DFT-PBEsol predicts that orthorhombic Ti2TaNi in #40 has a cell volume per atom of 14.9 Å³ per atom.